{"formula": "wurtzite AlN", "case": "V_Al, charge -1, spin 1, about Cs symmetry, nucleus: Al with 4 N at 1.86 to 1.90 Å, 1.89 Å from the atom with the most spin", "xc": "DD-PBE0 on HSE06 geometries", "²⁷Al quadrupolar coupling constant [MHz]": -4.63, "atomic spin population (Voronoi partitioning) [electrons]": 0.003}